First-principles data

Crystal, Space group, System, Method, Remark, ΔE_sub [eV]
Pb4SnS3Se2, Imm2, "Bi substituting for Pb (site 4 of 4), 1 in 12", r2SCAN+SOC, doubtful: it includes the strain energy of another functional's geometry, 0.91
2H-VS2, P63/mmc, "Sc substituting for V, 1 in 8", rev-vdW-DF2, -, -0.11
monoclinic Li₄Ca₂MgSi₂N₆, C2/m, "Bi-for-Si substitution, substituted fraction x = 1/4", HSE06, doubtful: it includes the strain energy of another functional's geometry, 8.06
In4Al2N5P, P3m1, "C substituting for N (site 5 of 5), 1 in 15", GAM, -, 2.81
InGa6P7, P1, "Ge substituting for P (site 4 of 4), 1 in 21", HSE06, doubtful: it includes the strain energy of another functional's geometry, 2.18
tetragonal BaIn₄Ge₂, P4₂/mnm, "As-for-Ge substitution, substituted fraction x = 1/8", PBEsol, doubtful, -0.25
NbPdCu4, F-43m, "Mn substituting for Nb, 1 in 4", PBEsol, -, 0.70
D022 niobium trialuminide, -, "Mg-for-Nb substitution, substituted fraction x = 1/9", r2SCAN, -, 2.80
Sc2Ni2O7, Fd-3m, "Pd substituting for Ni, 1 in 8", PBEsol, doubtful: two programs disagree under PBEsol, 0.97
tetragonal V₃Mo₂Pd, P4/mmm, "Nb-for-vanadium substitution (next to 4 Mo, 4 Pd and 6 V), substituted fraction x = 1/12", HSE06, doubtful: it includes the strain energy of another functional's geometry, -0.08
As2O3, C2, "Sn substituting for As, 1 in 12", r2SCAN+rVV10, doubtful: it includes the strain energy of another functional's geometry, 0.75
Cu2SiSSe2, Cmc21, "In substituting for Si, 1 in 6", SOGGA11, -, -0.01
V11Ru, C2/m, "Mn substituting for V (site 1 of 5), 1 in 22", HSE06, -, 0.94
Hf6CoSe2, P31m, "Te substituting for Se, 1 in 6", r2SCAN, -, 0.86
orthorhombic SrCu₂O₃, Cmmm, "Br-for-O substitution (6-fold site), substituted fraction x = 1/18", MACE-MPA-0 (machine-learned potential), -, 2.74
orthorhombic Cu₂CdSnS₂Se₂, Fmm2, "Ga-for-Sn substitution, substituted fraction x = 1/4", r2SCAN+rVV10, -, -0.65
Mn2InTaO6, R3, "F substituting for O (site 1 of 2), 1 in 24", PBEsol, -, 0.94
orthorhombic MgYCu, Pbcm, "In-for-Mg substitution, substituted fraction x = 1/8", SG4, -, -0.83
orthorhombic Mg₂Pt₃Al, Cmmm, "Li-for-Mg substitution (site 3 of 3), substituted fraction x = 1/12", r2SCAN, -, 0.27
hexagonal Ca₅Ir₃O₁₂, P-62m, "Fe-for-Ir substitution, substituted fraction x = 1/6", LDA, doubtful: it includes the strain energy of another functional's geometry, -0.39
orthorhombic Mo₁₂PtGe₃, Pmmm, "As-for-Ge substitution (site 2 of 2), substituted fraction x = 1/6", HSE06, doubtful: the cell isn't fully relaxed, 0.29
tetragonal NbPd₆Cu, P4/mmm, "Co-for-Cu substitution, substituted fraction x = 1/4", BEEF-vdW, doubtful: it includes the strain energy of another functional's geometry, 0.64
cubic Zr₆AuSn, Pm-3, "Sb-for-Sn substitution, substituted fraction x = 1/4", HSE06, -, -0.38
orthorhombic Mg₂YPd, Cmcm, "Pt-for-Pd substitution, substituted fraction x = 1/6", PBEsol, -, -0.70